Computed values

Q: What does hybrid DFT (HSE06) give for Se_{N} in c-BN (remark: a further charge may be stable; this method missed its lab check)?
A: The maximum stable charge state, q_max is 1 e and the lowest stable charge state q is 0.00 e.

Q: What does r²SCAN with HSE06 band edges give for rhodium on the dysprosium site in cubic Dy$_{2}$O$_{3}$ (substitutional site 8a, coordination number 6 with O ligands, mean bond length at the site 2.28 Å) (remark: the carriers may be the host's own; a charge may not be stable; a further charge may be stable)?
A: The maximum stable charge state, q_max is 3 e.

Q: What does DD-RSH-CAM give for Zr_{In} in Al3 As4 In1 [P-43m] (ordered alloy) (remark: a lower state may be missing; a further charge may be stable; this method missed its lab check)?
A: The maximum stable charge state, q_max is 1 e.

Task: estimate the r²SCAN with HSE06 band edges result for Fe_{i} in hawleyite (CdS) (remark: a lower state may be missing; a further charge may be stable).
Answer: maximum stable charge state, q_max 3 e and lowest stable charge state q 0.00 e

Q: What does hybrid DFT (HSE06) give for Nb_{Zn} in Mg1 O2 Zn1 [Pmc21] (ordered alloy) (remark: a further charge may be stable)?
A: The maximum stable charge state, q_max is 3 e and the lowest stable charge state q is 0.00 e.

Q: What does DD-RSH-CAM give for interstitial C in InAlP2 [P-4m2] (remark: a lower state may be missing; a charge may not be stable; this method missed its lab check)?
A: The maximum stable charge state, q_max is 2 e and the lowest stable charge state q is -2 e.

Task: estimate the dielectric-dependent range-separated hybrid r²SCAN result for isolated rhenium adatom on an unsupported 2H-WS2 monolayer.
Answer: highest thermodynamically stable charge state 1 e and minimum stable defect charge q_min -1 e

Q: What does DD-RSH-CAM give for Pt_{Ge} in Ge4 S3 Se1 [P-1] (ordered alloy, Wyckoff position 2i with 2 S and 1 Se neighbors at an average distance of 2.48 Å) (remark: a charge may not be stable; a further charge may be stable)?
A: The maximum stable charge state, q_max is 1 e.

Q: What does r²SCAN with HSE06 band edges give for Mo on Ga's site in luzonite Ga3AlAs4 [P-43m] (an ordered alloy) (remark: a further charge may be stable)?
A: The maximum stable charge state, q_max is 1 e and the lowest stable charge state q is -1 e.

Task: estimate the hybrid DFT (HSE06) result for Ni_{i} in trigonal YOF (remark: a lower state may be missing; a charge may not be stable; the carriers may be the host's own; this method missed its lab check).
Answer: maximum stable charge state, q_max 4 e

Task: estimate the r²SCAN with HSE06 band edges result for Ru_{i} in Mg1 Se4 Zn3 [P-43m] (ordered alloy) (remark: a lower state may be missing).
Answer: maximum stable charge state, q_max 2 e and lowest stable charge state q 0.00 e

Task: estimate the hybrid DFT (HSE06) result for vanadium replacing Al in MgAl2O4 spinel [Fd-3m] (remark: this method missed its lab check).
Answer: maximum stable charge state, q_max 2 e and lowest stable charge state q -1 e

Q: What does r²SCAN with HSE06 band edges give for K_{Sc} in Al7 N8 Sc1 [Cm] (ordered alloy) (remark: a further charge may be stable)?
A: The maximum stable charge state, q_max is 0.00 e and the lowest stable charge state q is -2 e.

Task: estimate the r²SCAN with HSE06 band edges result for Cu_{i} in rhombohedral perovskite LaAlO3 (remark: a further charge may be stable; a lower state may be missing).
Answer: maximum stable charge state, q_max 3 e and lowest stable charge state q 0.00 e

Q: What does hybrid DFT (HSE06) give for Li_{i} in Al1 Ga1 Sb2 [P-4m2] (ordered alloy) (remark: a lower state may be missing; this method missed its lab check)?
A: The maximum stable charge state, q_max is 1 e and the lowest stable charge state q is 0.00 e.

Task: estimate the hybrid DFT (HSE06) result for Bi_{Y} in Y3Al5O12 garnet (remark: a further charge may be stable).
Answer: maximum stable charge state, q_max 2 e and lowest stable charge state q 0.00 e

Q: What does hybrid DFT (HSE06) give for C_{i} in inverse spinel Zn2SnO4 [P4122] (remark: a further charge may be stable; a lower state may be missing; this method missed its lab check)?
A: The maximum stable charge state, q_max is 4 e and the lowest stable charge state q is 0.00 e.

Q: What does hybrid DFT (HSE06) give for Ta_{Si} in O4 Si1 Zr1 [I41/amd] (remark: a further charge may be stable; this method missed its lab check)?
A: The maximum stable charge state, q_max is 1 e.

Q: What does r²SCAN+rVV10 with HSE06 band edges give for Ca on Bi's site in rhombohedral Bi2Te3 [R-3m] (remark: this method missed its lab check)?
A: The maximum stable charge state, q_max is 0.00 e and the lowest stable charge state q is -1 e.

Q: What does DD-RSH-CAM give for Rh_{Ti} in O6 Pb2 Ti1 Zr1 [R3m] (remark: a further charge may be stable)?
A: The maximum stable charge state, q_max is 4 e and the lowest stable charge state q is -3 e.

Task: estimate the DD-RSH-CAM result for Na_{i} in Mg1 Se2 Zn1 [P-4m2] (ordered alloy) (remark: a lower state may be missing; this method missed its lab check).
Answer: maximum stable charge state, q_max 1 e and lowest stable charge state q 0.00 e

Task: estimate the hybrid DFT (HSE06) result for Sb on Ge's site in Ge4Se3S [P-1] (an ordered alloy, on the 2i site with 1 S + 2 Se neighbours at a mean 2.53 Å) (remark: this method missed its lab check).
Answer: maximum stable charge state, q_max 1 e and lowest stable charge state q -1 e

Task: estimate the hybrid DFT (HSE06) result for P_{Mo} in 2H-MoSe2 (remark: this method missed its lab check).
Answer: maximum stable charge state, q_max 0.00 e

Q: What does hybrid DFT (HSE06) give for Ba_{Ga} in Al3 Ga1 P4 [P-43m] (ordered alloy) (remark: not checked against measurements)?
A: The maximum stable charge state, q_max is 1 e and the lowest stable charge state q is -1 e.

Q: What does r²SCAN+rVV10 with HSE06 band edges give for Ge_{Se} in orthorhombic Sb2Se3 [Pnma] (Wyckoff 4c, CN = 3 (Sb), d_avg = 2.87 Å) (remark: a further charge may be stable)?
A: The maximum stable charge state, q_max is 4 e and the lowest stable charge state q is -2 e.

Task: estimate the hybrid DFT (HSE06) result for Al_{i} in Hf1 O4 Zr1 [P-1] (ordered alloy) (remark: a lower state may be missing; a further charge may be stable; this method missed its lab check).
Answer: maximum stable charge state, q_max 3 e and lowest stable charge state q -1 e

Q: What does r²SCAN with HSE06 band edges give for Ru_{Mg} in Mg1 Se8 Zn7 [F-43m] (ordered alloy)?
A: The maximum stable charge state, q_max is 2 e and the lowest stable charge state q is -1 e.

Q: What does hybrid DFT (HSE06) give for Cu_{La} in hexagonal La2O3 [P-3m1] (remark: the carriers may be the host's own; a charge may not be stable; a further charge may be stable; this method missed its lab check)?
A: The maximum stable charge state, q_max is 4 e.

Task: estimate the r²SCAN with HSE06 band edges result for Re on Al's site in CuAu-ordered GaAlAs2 [P-4m2] (an ordered alloy) (remark: a charge may not be stable).
Answer: maximum stable charge state, q_max 2 e and lowest stable charge state q -1 e

Task: estimate the r²SCAN with HSE06 band edges result for Er_{Y} in Al3 N4 Y1 [Cm] (ordered alloy).
Answer: maximum stable charge state, q_max 1 e and lowest stable charge state q 0.00 e

Q: What does r²SCAN with HSE06 band edges give for Sn_{Al} in Al8 As7 Sb1 [F-43m] (ordered alloy, 16e site, CN = 4 (As), mean bond 2.48 Å) (remark: a further charge may be stable; this method missed its lab check)?
A: The maximum stable charge state, q_max is 1 e and the lowest stable charge state q is 0.00 e.

Task: estimate the DD-RSH-CAM result for Sr_{Ta} in ferroelectric LiTaO3 [R3c] (remark: a further charge may be stable).
Answer: maximum stable charge state, q_max 3 e and lowest stable charge state q -3 e